Calculated properties

LC-ωPBE-D3(BJ)/SMD//B3LYP-D4 predicts that the aqueous cleavage of the Si-O bond of Si(CH3)-O at a corner of the cage Si4O6, whose other corners bear H (a cluster model of a low-k organosilicate) by OH⁻ (3 further explicit waters, etchant at 1 mol/L, associative path) (remark: this method missed its lab check; the change with temperature is unreliable) has a log10 of the reaction rate per bond in 1/s from the Eyring equation at 80 °C with 1 M etchant of 2.8.
LC-ωPBE-D3(BJ)/SMD//B3LYP-D4 gives the wet-etch reaction in which aqueous HF2⁻ breaks the Ge-Ge bond of germanium modeled as a GeH2(GeH3)-GeH3 cluster (3 additional explicit water molecules, 1 M etchant, direct pathway without adduct formation) (remark: this method missed its lab check; the change with temperature is unreliable; a lower path may exist; ωB97M-V's barriers for Ge and SiGe are far above those from measured etch rates) a log10 of the reaction rate per bond in 1/s from the Eyring equation at 80 °C with 1 M etchant of -12.3.
PBE0-D3(BJ)/SMD//B3LYP-D4 predicts that the aqueous cleavage of the Ti-O bond of Ti(OH)3-OTi(OH)3 (a cluster model of TiO2) by two HF (3 further explicit waters, etchant at 1 mol/L, its parts already together, a path on which the metal first binds the new group) (remark: this method missed its lab check; the change with temperature is unreliable; the metal has fewer neighbors than in many solids, so may react far more easily than its film; the metal may hold too few waters; ωB97M-V's barriers on metals are below measured ones; forms with a further bridge, which can be much lower, were left out) has a log10 of the per-bond transition state theory rate in s⁻¹ at 80 °C with 1 M preformed etchant complex of 6.7.
ωB97M-V/C-PCM//B3LYP-D4 predicts that the SiF3-OB(OH)2 + OH⁻ reaction in water (Si–O cleavage, borosilicate glass cluster model) (with 3 extra explicit water molecules and 1 M etchant, via an associative route) (remark: this method missed its lab check; the change with temperature is unreliable) has a log10 of the reaction rate per bond in 1/s from the Eyring equation at 80 °C with 1 M etchant of 2.5.
LC-ωPBE-D3(BJ)/SMD//B3LYP-D4 predicts that the aqueous cleavage of the In-Sb bond of InCl2(H2O)-SbH2 (a cluster model of InSb) by HCl (3 further explicit waters, etchant at 1 mol/L, its parts already together, a path on which the metal first binds the new group) (remark: this method missed its lab check; the change with temperature is unreliable; the metal has fewer neighbors than in many solids, so may react far more easily than its film; the metal may hold too few waters; ωB97M-V's barriers on metals are below measured ones) has a log10 of the per-bond transition state theory rate in s⁻¹ at 80 °C with 1 M preformed etchant complex of 3.5.
LC-ωPBE-D3(BJ)/SMD//B3LYP-D4 predicts that the aqueous cleavage of the Ge-Ge bond of GeH3-GeH3 (a cluster model of germanium) by HF2⁻ (3 additional explicit water molecules, 1 M etchant, direct pathway without adduct formation) (remark: this method missed its lab check; the change with temperature is unreliable; rough, as its top isn't a saddle; ωB97M-V's barriers for Ge and SiGe are far above those from measured etch rates) has a log10 of the reaction rate per bond in 1/s from the Eyring equation at 80 °C with 1 M etchant of -13.0.
ωB97M-V/C-PCM//B3LYP-D4 gives the aqueous cleavage of the Si-O bond of SiF3-OSO2OH (a cluster model of SiO2 in sulfuric acid) by acid hydrolysis with H3O⁺ (with 3 extra explicit water molecules and 1 M etchant, via an associative route) (remark: this method missed its lab check; the change with temperature is unreliable; a lower path may exist; probably too high, as the hydronium must stay beside the bond) a log10 of the reaction rate per bond in 1/s from the Eyring equation at 80 °C with 1 M etchant of 3.5 and a log10 of the reaction rate per bond in 1/s from the Eyring equation at 160 °C with 1 M etchant of 3.1.
PBE0-D3(BJ)/SMD//B3LYP-D4 predicts that the aqueous cleavage of the Si-O bond of Si(CH3)3-OSi(OH)3 (a cluster model of a silylated oxide or low-k film) by F⁻ with NH4⁺ (3 further explicit waters, etchant at 1 mol/L, its parts already together, associative path) (remark: this method missed its lab check; the change with temperature is unreliable) has a log10 of the per-bond transition state theory rate in s⁻¹ at 80 °C with 1 M preformed etchant complex of -2.3.
PBE0-D3(BJ)/SMD//B3LYP-D4 predicts that Hf–O bond cleavage in Hf(OH)3-OHf(OH)3 (a cluster model of HfO2) by OH⁻ in aqueous solution (1 further explicit water, etchant at 1 mol/L, hydrolysis) (remark: this method missed its lab check; the change with temperature is unreliable; the metal has fewer neighbors than in many solids, so may react far more easily than its film; the metal may hold too few waters; with so few waters the separated reactants lie too high, so the etchant seems too reactive; ωB97M-V's barriers on metals are below measured ones; forms with a further bridge, which can be much lower, were left out) has a log10 of the reaction rate per bond in 1/s from the Eyring equation at 80 °C with 1 M etchant of 5.5.
ωB97M-V/C-PCM//B3LYP-D4 predicts that the aqueous oxidation of the Si-Si bond of Si(SiH3)2(OH)-SiH3 (a cluster model of silicon) by HO2⁻ (3 further explicit waters, etchant at 1 mol/L, multistep oxidation) (remark: this method missed its lab check; the change with temperature is unreliable) has a log10 of the reaction rate per bond in 1/s from the Eyring equation at 80 °C with 1 M etchant of 8.2.
r²SCAN-D4/SMD//B3LYP-D4 gives the oxidation in water of the germanium–hydrogen bond of GeH(GeH3)2-H, a cluster representing germanium, by HOCl (one-step oxidation pathway at c_etchant = 1 M, model with 3 additional explicit H₂O) (remark: this method missed its lab check; the change with temperature is unreliable; B3LYP-D4 and ωB97M-V disagree, so the saddle may be misplaced; ωB97M-V's barriers for Ge and SiGe are far above those from measured etch rates) a log10 of the reaction rate per bond in 1/s from the Eyring equation at 80 °C with 1 M etchant of 1.8.
LC-ωPBE-D3(BJ)/SMD//B3LYP-D4 gives the aqueous oxidation of the Si-Si bond of SiH3-SiH3 (a cluster model of silicon) by H2O2 with NH3 (3 further explicit waters, etchant at 1 mol/L, its parts already together, multistep oxidation) (remark: this method missed its lab check; the change with temperature is unreliable) a log10 of the per-bond transition state theory rate in s⁻¹ at 80 °C with 1 M preformed etchant complex of -4.6.
PBE0-D3(BJ)/SMD//B3LYP-D4 gives the cleavage of the Si–Br bond in Si(SiH3)3–Br (a cluster model of halogen-etched silicon) by HF in aqueous solution (no further explicit waters, etchant at 1 mol/L, direct path with no adduct) (remark: this method missed its lab check; the change with temperature is unreliable) a log10 of the reaction rate per bond in 1/s from the Eyring equation at 80 °C with 1 M etchant of -10.7.
PBE0-D3(BJ)/SMD//B3LYP-D4 gives the Ge-Ge bond oxidation by aqueous H2O2 in wet etching of germanium (modeled as a Ge(GeH3)3-GeH3 cluster) (one-step oxidation pathway at c_etchant = 1 M, model with 3 additional explicit H₂O) (remark: this method missed its lab check; the change with temperature is unreliable; B3LYP-D4 and ωB97M-V disagree, so the saddle may be misplaced; ωB97M-V's barriers for Ge and SiGe are far above those from measured etch rates) a log10 of the reaction rate per bond in 1/s from the Eyring equation at 80 °C with 1 M etchant of -11.4.
PBE0-D3(BJ)/SMD//B3LYP-D4 predicts that Si–O bond cleavage in Si(OH)3-OSiH3 (a cluster model of SiO2) by HF2⁻ in aqueous solution (with 2 extra explicit water molecules and 1 M etchant, via an associative route) (remark: this method missed its lab check; the change with temperature is unreliable) has a log10 of the reaction rate per bond in 1/s from the Eyring equation at 80 °C with 1 M etchant of 4.4.
LC-ωPBE-D3(BJ)/SMD//B3LYP-D4 gives the Si-N bond-breaking reaction in wet etching of silicon nitride by aqueous HF plus H3O⁺ (cluster model SiF3-NH2) (3 more waters included explicitly, 1 mol dm⁻³ etchant with its components already associated, proceeds associatively) (remark: this method missed its lab check; the change with temperature is unreliable; ωB97M-V's Si-N barriers are far below those from measured etch rates) a log10 of the per-bond transition state theory rate in s⁻¹ at 80 °C with 1 M preformed etchant complex of 0.9.